PBEsol run on PdPt₂Ca₃Sr (R3m, rhombohedral) finished: E_form = -0.70 eV atom⁻¹
MACE-MPA-0 (machine-learned potential) run on WNbHf₂C₄ (C2/m, monoclinic) finished: E_form = -0.67 eV atom⁻¹